When MoVS2Te2 (space group P3m1) is calculated with DFT-LDA, the magnetic moment is 0.09 μB per atom.
When SnVS₄ (space group P3m1) ((0001) biaxial strain, ε = -2.25%) is calculated with r²SCAN, the magnetic moment is 0.17 μB per atom.
When Co₄WLi₃O₈ (space group C2/m) is calculated with PBE+U, the magnetic moment is 0.06 μB per atom.
We ran DFT-LDA on Ni₅Fe₃ (space group Pmm2) ((001) biaxial strain, ε = +0.5%) and found that its magnetic moment is 1.36 μB per atom.